DFT results

According to DFT-PBE, hexagonal Cs3K3BiAs (P-6m2, hexagonal) has an E_f of -0.31 eV/atom. According to r²SCAN+rVV10, orthorhombic Cs2NaCrP2 (Ibam, orthorhombic) has a cell volume per atom of 28.3 A^3/atom.